Computed values

clean TiN(100) surface, (2,4-dimethylpentadienyl)(ethylcyclopentadienyl)ruthenium adsorbed on a full inhibitor layer of butanal (bound by butanal → C4H7O* + ½ H2; 5.6 per nm²), 1.78 nm² cell by r2SCAN+rVV10 → shortest distance from the molecule's H to an inhibitor's H 2.16 Å, height of the precursor's Ru above the undisturbed layer's top heavy atom 1.8 Å, net Bader charge of the adsorbed molecule 0.00 e
clean W(110), tetrakis(dimethylamido)molybdenum adsorbed on a full inhibitor layer of acetic acid (bound by AcOH → C2H3O2* + ½ H2; 7.4 per nm²), less one molecule per cell,, 1.48 nm² cell by r2SCAN+rVV10 → shortest distance from the molecule's H to an inhibitor's H 2.34 Å, height of the precursor's Mo above the undisturbed layer's top heavy atom 4.7 Å, net Bader charge of the adsorbed molecule 0.02 e
clean Ru(0001), methoxo(methyl)bis(methylcyclopentadienyl)hafnium adsorbed on a full inhibitor layer of 3-hexyne (bound by hexyne → C6H9* + ½ H2; 3.2 per nm²), 1.57 nm² cell by r2SCAN+rVV10 → shortest distance from the molecule's H to an inhibitor's H 2.05 Å, height of the precursor's Hf above the undisturbed layer's top heavy atom 3.1 Å, net Bader charge of the adsorbed molecule 0.00 e